First-principles data

At the RPBE on rescaled r²SCAN geometries level, the Mn_Mo-N_i pair in Mo (molybdenum) [Im-3m, No. 229] (supercell of 108 sites, pair distance 1.85 Å, 4 shared host neighbours, N with 5 neighbouring Mo) (remark: not checked against measurements; the functionals find different magnetic states; the interaction reaches far, so further shells and periodic images may matter) shows an Eb (positive if bound) of 0.775 eV.

At the DFT (r2SCAN) level, the C_i–P_Ru defect pair in Ru (ruthenium) [P63/mmc, No. 194] (96-site cell, 1.71 Å separation, no common host neighbours, C with 3 Ru neighbours) (remark: not checked against measurements; the interaction reaches far, so further shells and periodic images may matter) shows an Eb (positive if bound) of 0.279 eV.